Calculated properties

We ran DFT-PBE on NbAlSr2O6 [P4/mmm] (remark: without LO-TO splitting) and found that its highest Γ-point phonon frequency is 733 cm^-1.